Calculated properties

1. GaAs, N–Si defect pair (N(As)–Si(Ga)), charge 0, spin 1/2, about Cs symmetry, nucleus: As with 1 Si at 2.45 Å and 3 Ga at 2.48 to 2.51 Å, 2.45 Å from the atom with the most spin, mean of 2 alike: PBEsol on HSE06 geometries (remark: this charge is never the stable one; probably depends on the cell's size; rough, as it's sensitive to the k-mesh; the isotropic part lacks core polarization; in a test radical the isotropic part was over 25% off the all-electron value) isotropic part of the ⁷⁵As hyperfine interaction 114 MHz, axial component T of the As-75 hyperfine tensor (A∥ = a_iso + 2T) 4.34 MHz